{"compound": "TcAg2I6", "space_group": "No. 148", "system": "neutral Ag vacancy, relative to the pure elements, supercell of 36 atoms", "method": "rVV10", "ΔE_f [eV]": 0.4}
{"compound": "β-Hg", "space_group": "No. 139", "system": "neutral H at an interstitial site, relative to the pure elements, supercell of 32 atoms", "method": "HSE06", "remark": "doubtful: it includes the strain energy of another functional's geometry", "ΔE_f [eV]": 1.1}
{"compound": "ordered PbS0.5Te0.5", "space_group": "No. 2", "system": "neutral Te-on-Pb antisite defect (next to 2 S and 4 Te), relative to the pure elements, supercell of 32 atoms", "method": "r2SCAN", "ΔE_f [eV]": 1.7}
{"compound": "UAsS", "space_group": "P4/nmm", "system": "neutral As vacancy, 24-atom cell, from the pure elements", "method": "LDA", "ΔE_f [eV]": 1.4}